First-principles data

the gas-phase dissociative ionization e⁻ + NiS → Ni⁺ + S + 2 e⁻ | PBE0-D3(BJ)//ωB97X-D3(BJ) (remark: not checked against measurements) | Eth (thermochemical, 0 K) 11.18 eV
the gas-phase dissociative ionization e⁻ + GaH3(OH2) → GaH2(OH2) + H⁺ + 2 e⁻ | ωB97M-V//ωB97X-D3(BJ) (remark: not checked against measurements) | Eth (thermochemical, 0 K) 16.94 eV
electron-induced loss of a singly charged fluorine cation from gas-phase MoF2 leaving neutral MoF and 2 free electrons | ωB97M-V//ωB97X-D3(BJ) (remark: not checked against measurements) | Eth (thermochemical, 0 K) 22.69 eV
fragmentation of an isolated IrCl(NH2) molecule into IrCl⁻ and NH2 upon electron attachment | B2GP-PLYP-D3(BJ)//ωB97X-D3(BJ) (remark: not checked against measurements; a ground state's spin is unsure; spin-contaminated) | Eth (thermochemical, 0 K) 1.55 eV
Br-loss channel forming GeBr3⁻ in DEA to gaseous GeBr4 | PBE0-D3(BJ)//ωB97X-D3(BJ) (remark: not checked against measurements) | Eth (thermochemical, 0 K) -0.71 eV
the gas-phase dissociative ionization e⁻ + Sn(OH)2 → Sn(OH) + OH⁺ + 2 e⁻ | ωB97M-V//ωB97X-D3(BJ) (remark: not checked against measurements) | Eth (thermochemical, 0 K) 17.06 eV
the gas-phase dissociative electron attachment e⁻ + Hf(NHMe)(OMe)3 → Hf(NHMe)(OMe)2 + OCH3⁻ | PBE0-D3(BJ)//ωB97X-D3(BJ) (remark: not checked against measurements) | Eth (thermochemical, 0 K) 3.51 eV
gas-phase dissociative electron attachment e⁻ + MoCpMe2 → MoCpMe⁻ + CH3 | PBE0-D3(BJ)//ωB97X-D3(BJ) (remark: not checked against measurements; a ground state's spin is unsure) | Eth (thermochemical, 0 K) 1.96 eV
the gas-phase dissociative ionization e⁻ + Zr(NMe2)(OH) → Zr(OH)⁺ + NMe2 + 2 e⁻ | r²SCAN-D4//ωB97X-D3(BJ) (remark: not checked against measurements; a ground state's spin is unsure) | Eth (thermochemical, 0 K) 9.73 eV
gas-phase dissociative ionization e⁻ + AlMeBr → AlBr + CH3⁺ + 2 e⁻ | CCSD(T)//ωB97X-D3(BJ) (remark: not checked against measurements) | Eth (thermochemical, 0 K) 11.24 eV
gas-phase electron-impact dissociative ionization e + SeOF → SeO⁺ + F + 2e | B2GP-PLYP-D3(BJ)//ωB97X-D3(BJ) (remark: not checked against measurements) | Eth (thermochemical, 0 K) 13.17 eV
gas-phase dissociative electron attachment e⁻ + SiMe2F → SiMe2 + F⁻ | r²SCAN-D4//ωB97X-D3(BJ) (remark: not checked against measurements) | Eth (thermochemical, 0 K) 2.49 eV
BF3⁻ formation from gaseous BF3(NH3) by electron-induced dipolar dissociation with loss of NH3⁺ | B2GP-PLYP-D3(BJ)//ωB97X-D3(BJ) (remark: not checked against measurements) | Eth (thermochemical, 0 K) 11.46 eV
gas-phase electron-impact dissociative ionization e + TiBr2 → TiBr⁺ + Br + 2e | r²SCAN-D4//ωB97X-D3(BJ) (remark: not checked against measurements; an electronic state is unsure) | Eth (thermochemical, 0 K) 11.40 eV
the gas-phase dissociative ionization e⁻ + IrO2F2 → IrO2F + F⁺ + 2 e⁻ | ωB97M-V//ωB97X-D3(BJ) (remark: not checked against measurements; unsure, as CCSD(T) disagrees) | Eth (thermochemical, 0 K) 19.55 eV
OH⁻ formation from Rh(OH)2 by gas-phase DEA with loss of neutral Rh(OH) | ωB97M-V//ωB97X-D3(BJ) (remark: not checked against measurements) | Eth (thermochemical, 0 K) 1.52 eV